First-principles data

compound  space group  case  method  net magnetic moment of the simulation cell (spin only) [μ_B]  maximum spin magnetic moment on a single atom [μ_B]
vacancy-ordered double perovskite dipotassium hexabromoplatinate  Fm-3m  S at the Br position (S_Br), 1 in 24  DFT-HSE06  1  0.505